TiNb3Mo4 (space group Pmmm), vanadium replacing niobium (site 1 of 2), 1/12 substitution / DFT-PBEsol / substitution energy 0.21 eV
ZrAuZn2 (space group F-43m), nickel replacing zinc (Ni(Zn)) (next to 4 Au and 4 Zn), 1/16 substitution / BEEF-vdW (remark: doubtful: it includes the strain energy of another functional's geometry) / substitution energy -0.20 eV
NbW3Se7Te (space group P3m1), P substituting for Se (site 4 of 7), 1 in 21 / HSE06+D3(BJ) (remark: doubtful: it includes the strain energy of another functional's geometry) / substitution energy 1.64 eV
Cu3NbS3Se (space group R3m), cobalt replacing copper (Co(Cu)), 1/12 substitution / WC (remark: doubtful: it includes the strain energy of another functional's geometry) / substitution energy 0.69 eV
Ba2AuZn3 (space group Fmmm), Ga substituting for Au, 1 in 4 / vdW-DF-cx (remark: doubtful) / substitution energy 0.46 eV
W5Si3 (space group C2/c), rhenium replacing tungsten (Re(W)) (6-fold site), 1/20 substitution / DFT-PBEsol / substitution energy 0.14 eV
FrKAg2Te2 (space group P-3m1), bismuth replacing tellurium (Bi(Te)), 1/8 substitution / AM05 (remark: doubtful: it includes the strain energy of another functional's geometry) / substitution energy 1.73 eV
beta-Y2Si2O7 (space group C2/m), sodium replacing yttrium (Na(Y)), 1/6 substitution / hybrid DFT (HSE06) (remark: doubtful: it includes the strain energy of another functional's geometry) / substitution energy 11.03 eV
In3Al5P6As2 (space group Pm), mercury replacing indium (Hg(In)) (site 2 of 3), 1/6 substitution / r2SCAN+rVV10 (remark: doubtful: it includes the strain energy of another functional's geometry) / substitution energy 1.83 eV
Fe4Al3Si (space group P4/mmm), Ge substituting for Al (14-fold site), 1 in 12 / TM (remark: doubtful: it includes the strain energy of another functional's geometry) / substitution energy 0.07 eV
Y2PdGa (space group P4/mmm), silicon replacing gallium (Si(Ga)), 1/8 substitution / PET-OMat-S (machine-learned potential) / substitution energy 0.11 eV
GaAlNP (space group Cm), tellurium replacing phosphorus (Te(P)) (site 2 of 3), 1/9 substitution / DFT-PBEsol / substitution energy 1.97 eV
SrTa4O11 (space group P6322), selenium replacing oxygen (Se(O)) (site 2 of 3), 1/22 substitution / optB86b-vdW (remark: doubtful: it includes the strain energy of another functional's geometry) / substitution energy 5.27 eV
Cs2Ba3Cu2Sb2S10 (space group P-1), tellurium replacing sulfur (Te(S)) (site 1 of 5), 1/20 substitution / DFT-PBEsol / substitution energy 0.83 eV
BaPtAs2O8 (space group C2/m), Bi substituting for As, 1 in 6 / MACE-MPA-0 (machine-learned potential) / substitution energy 2.51 eV
Zr5Pt3 (space group P63/mcm), Hf substituting for Zr (8-fold site), 1 in 20 / MS-PBEl (remark: doubtful: it includes the strain energy of another functional's geometry) / substitution energy -0.08 eV